We ran DFT (PBEsol) on InMn2Ge [No. 123] and found that its DOS within ~0.2 eV of EF is 0.593 states/eV per atom, its Fermi-surface average of vF is 3.094 10⁵ m/s, its spin polarization near the Fermi level is -18.46 %, its arithmetic mean of the Voigt and Reuss shear moduli is 63.86 GPa, its Young's modulus (Voigt–Reuss–Hill average) is 164.8 GPa and its C11 is 236.9 GPa.
We ran BLYP on BiFeO3 [Pm] (remark: not the ground state) and found that its DOS within ~0.2 eV of EF is 0.212 states/eV per atom, its spin polarization near the Fermi level is -26.49 % and its maximum site-projected spin moment is 3.880 Bohr magnetons. Experimentally, BiFeO3 (perovskite, R3c) has an ordered moment of 3.7 μB (for Fe, neutron diffraction).
We ran r2SCAN meta-GGA on Au2CdSnSeTe3 [Cm] and found that its DOS within ~0.2 eV of EF is 0.055 states/eV per atom.
We ran optB88-vdW on Ni7Ge [No. 225] (biaxially strained by +3.6% in the (001) plane) and found that its DOS within ~0.2 eV of EF is 1.364 states/eV per atom, its spin polarization near the Fermi level is -58.49 % and its maximum site-projected spin moment is 0.520 Bohr magnetons.
We ran HSE06 hybrid DFT on AlAgSr2 [No. 38] and found that its DOS within ~0.2 eV of EF is 0.697 states/eV per atom and its Fermi-surface average of vF is 4.890 10⁵ m/s.
When SnIn2 [No. 194] is calculated with TM, the DOS within ~0.2 eV of EF is 0.481 states/eV per atom.
When Li3Au [No. 221] is calculated with HISS, the DOS within ~0.2 eV of EF is 0.280 states/eV per atom.
When PdAgZn [I4mm] is calculated with DFT (PBEsol), the DOS within ~0.2 eV of EF is 0.269 states/eV per atom, the Fermi-surface average of vF is 9.328 10⁵ m/s, the arithmetic mean of the Voigt and Reuss shear moduli is 36.60 GPa, the Young's modulus (Voigt–Reuss–Hill average) is 101.0 GPa, the C11 is 187.9 GPa and the C12 is 102.1 GPa.
We ran rev-vdW-DF2 on In4CuNi [No. 123] (at the lattice parameters of NiAgIn4) and found that its DOS within ~0.2 eV of EF is 0.424 states/eV per atom.
We ran DFT (PBEsol) on Mg5Au [No. 189] and found that its DOS within ~0.2 eV of EF is 0.276 states/eV per atom, its arithmetic mean of the Voigt and Reuss shear moduli is 31.72 GPa, its Young's modulus (Voigt–Reuss–Hill average) is 79.40 GPa, its C11 is 89.43 GPa, its C12 is 33.68 GPa and its C13 is 31.55 GPa.
When AlPdCuZr [No. 216] (at the lattice parameters of ZrIrPdAl) is calculated with DFT (PBEsol), the DOS within ~0.2 eV of EF is 0.415 states/eV per atom, the Fermi-surface average of vF is 4.398 10⁵ m/s, the polarization-averaged intraband plasma energy is 3.720 eV and the mean ρ0 × λ over crystal directions is 17.23 10⁻¹⁶ Ω m².
When Ba2Mn2FeCoP4 [C222] is calculated with r²SCAN+SOC, the DOS within ~0.2 eV of EF is 0.675 states/eV per atom.